At the RPBE//rev-vdW-DF2 level, the reaction Si2H6* → 2 SiH3* on Si-terminated PtSi(011) (axes b < a < c) precovered with 17.7 Pt per nm² (simulation cell of 1.58 nm² in the surface plane) (remark: only an estimate, as no saddle converged; a reactant or product has no intact minimum; it binds differently on the clean surface) shows an energy of the transition state less that on the clean surface, both relative to the gas of -0.19 eV.
At the HSE06//r2SCAN+rVV10 level, Na on 1L 1T-SnS2 (one adsorbed atom) (remark: the same calculation in r2SCAN+rVV10 missed its lab check on barriers; the program warned about an electronic state; may depend on the cell and k-mesh) shows a hopping diffusion barrier in the easiest direction of 0.112 eV.
According to HSE06, a defect pair of a carbon atom occupying an oxygen lattice site and a strontium atom occupying a hafnium lattice site in HfO4Zr [No. 7] (polar orthorhombic phase, Hf and Zr in alternate (001) planes, charge -1, spin 1/2, on the O site with 2 Hf and 1 Zr at a mean 2.11 Å, about C1 symmetry, nucleus: Sr with 7 O at 2.36 to 3.06 Å and 1 C at 2.61 Å, part of the defect, 2.61 Å from the atom with the most spin) has a quadrupole coupling eQVzz/h of ⁸⁷Sr of -61.8 MHz, a field-gradient asymmetry η of 0.68, a net spin on the atom (in its Voronoi cell) of 0.009 electrons, a net s spin on the atom (in its PAW sphere) of -0.002 electrons, a net d spin on the atom (in its PAW sphere) of 0.005 electrons and a net f spin on the atom (in its PAW sphere) of 0.001 electrons.
According to RPBE//rev-vdW-DF2, the reaction Ir(hfac)(CO)2* → Ir(CF3C(O)CC(CF3)O)(CO)2* + H* on Ir(111) precovered with 11.2 Al per nm² (1.61 nm² cell, hfac: hexafluoroacetylacetonate) (remark: the surface itself rearranges; the layer rearranges into a higher form than its reference, and a lower one may exist; the search may have missed a lower arrangement of the layer; only an estimate, as no saddle converged; it binds differently on the clean surface; further bonds break past the saddle) has an energy of the transition state less that on the clean surface, both relative to the gas of -1.92 eV.
At the r2SCAN+rVV10 level, a free-standing (-111) film of 6 cation layers cut from monoclinic (P21/c) HfO2 (2×1 cell, bare, doped with 2 Y for Hf and 1 O vacancy per 87 Å² cell, dopants in the outermost cation layer) (remark: not checked against measurements; the k-mesh can miss a band edge) shows an ionisation energy (face near the dopants) of 6.31 eV, an ionisation energy (far face) of 6.85 eV, an electron affinity (face near the dopants) of 2.12 eV, an electron affinity (far face) of 2.66 eV and a calculated band gap (counting any surface states) of 4.19 eV.
At the DD-PBE0 on HSE06 geometries level, a substitutional cobalt dopant in diamond-cubic Ge [No. 227] (at the measured lattice, charge 0, spin 1/2, about C3v symmetry, nucleus: Ge with 4 Ge at 2.45 to 2.47 Å, 3.97 Å from the atom with the most spin, mean of 6 alike) (remark: may be spin-contaminated) shows a net spin on the atom (in its Voronoi cell) of -0.012 electrons.
According to HSE06 on r2SCAN geometries, a Zn atom (bonded to 4 O; 3.88 Å from the defect) at an O vacancy (charge +2; the missing O was bonded to 2 In and 2 Zn; nearest metals In at 2.4 Å, Zn at 2.5 Å, Zn at 2.7 Å, In at 2.8 Å and Zn at 2.9 Å) in non-crystalline In-Zn oxide of metal composition In:Zn = 1:2 (remark: such values missed their lab check; a learned potential made the glass; includes a lasting rearrangement of the glass) has a quadrupole coupling C_Q of ⁶⁷Zn of 27.1 MHz.
At the B2GP-PLYP-D3(BJ)//ωB97X-D3(BJ) level, the gas-phase dissociative electron attachment e⁻ + SbMe2(OiPr) → SbMe(OiPr) + CH3⁻ (remark: not checked against measurements) shows a thermochemical threshold energy at 0 K of 2.49 eV.
According to r2SCAN+rVV10 on r2SCAN geometries, the recoil ejection of Al from the surface of bare Al(110) (kick along the outward normal to the Al atom, which has 11 Al-Al bonds to the surface and lies 1.28 Å below the highest atom, 0.90 nm² cell at 0 K) (remark: the same calculation in r2SCAN missed its lab check on differences between elements' cohesive energies) has a frozen-atom removal energy (to take neutral Al far away with every atom frozen) of 4.49 eV.
At the LAK on r2SCAN geometries level, an O atom (bonded to 3 In and 1 Zn; 3.46 Å from the defect) at an O vacancy holding two H (charge +2; as one H on metal and a hydroxyl; the missing O was bonded to 4 In; nearest metals In at 2.1 Å, In at 2.3 Å, In at 2.3 Å, In at 2.7 Å and Zn at 3.7 Å) in non-crystalline In-Zn oxide of metal composition In:Zn = 2:1 (remark: such values missed their lab check; a learned potential made the glass) shows a quadrupole coupling C_Q of ¹⁷O of 1.59 MHz.
According to r2SCAN on r2SCAN+rVV10 geometries, a C atom (bonded to 2 C, and to Ru of the surface) of intact adsorbed dicobalt hexacarbonyl tert-butylacetylene on bare RuAl(110) (coverage 1.00 per nm²) (remark: partly dissociated, with a bond stretched by over 18%; at best metastable, as a reacted form is lower) has a Bader charge of C (ground state) of -0.24 e, a Bader charge of C (with the core hole, counting its charge) of -1.09 e and an adsorbate's gain of Bader electrons with the core hole (which overstates the charge transfer) of 1.10.
According to HISS, B on Si's site with added H near the interface of pseudomorphic Si0.75Ge0.25 on Si(001) (in the Si0.75Ge0.25, 7.6 Å away from interface 1) (remark: one site in one model; not checked against measurements) has a binding energy (positive if bound) relative to a free H atom (Fermi level at the VBM of Si0.75Ge0.25) of 2.29 eV, a binding energy (positive if bound) relative to a free H atom (Fermi level at mid-gap of Si0.75Ge0.25) of 1.70 eV and a binding energy (positive if bound) relative to a free H atom (Fermi level at the CBM of Si0.75Ge0.25) of 1.12 eV.